Simulation summary

We ran r2SCAN on Al on B's site next to a vacancy of N in h-BN (space group P63/mmc) (at the measured lattice, charge +1) (remark: such values missed their lab check) and found that its initial-state N 1s BE shift vs. the perfect crystal (avg. of 2 atoms, 2.1 Å from defect center) is -0.26 eV, its nitrogen 1s initial-state chemical shift in binding energy, referenced to the perfect lattice and averaged over the 2 atoms in the lower-valued of 2 distinct sets lying 2.6 Å from the centre of the defect is 1.47 eV, its initial-state chemical shift of the nitrogen 1s binding energy, referenced to the perfect lattice, for the atom with the higher value of 2 distinct kinds lying 2.6 Å from the centre of the defect is 2.08 eV and its initial-state N 1s BE shift vs. the perfect crystal (avg. of 2 atoms, 3.0 Å from defect center) is 1.35 eV.